## β-Si3N4 in P63/m, #176, vanadium on the Si site, charge -1, spin 1, about Cs symmetry, nucleus: Si with 4 N at 1.69 to 1.75 Å, 3.16 Å from the atom with the most spin, mean of 2 alike
DD-PBE0 on HSE06 geometries results
∫(ρ↑ − ρ↓) dV over the atom's Voronoi cell: 0.006 electrons

## H3PO4-induced cleavage of the Sn-O bond in the Sn(OH)3-OGa(OH)2(H2O) cluster model of an In, Ga, Zn or Sn oxide (e.g. IGZO or ITO), in aqueous solution, explicit solvation by 3 further H2O, 1 mol dm⁻³ etchant, mechanism in which the metal first coordinates the new ligand
ωB97M-V/SMD//B3LYP-D4 results
remark: this method missed its lab check; includes the metal's uptake of water; the metal may hold too few waters; forms with a further bridge, which can be much lower, were left out
reactant-complex free energy at 25 °C, referenced to the free reactants: -76.1 kJ/mol
first transition-state free energy referenced to the reactants at infinite separation (tin–oxygen bond formation, 25 °C): -56.0 kJ/mol
Gibbs free energy of the intermediate (bond intact, new non-water ligand on the metal) relative to the separated reactants at 25 °C: -111.3 kJ/mol
Gibbs free energy of TS2 (Sn–O bond cleavage with 2 H transfers) relative to the separated reactants at 25 °C: -43.1 kJ/mol
product-complex free energy at 25 °C, referenced to the free reactants: -79.4 kJ/mol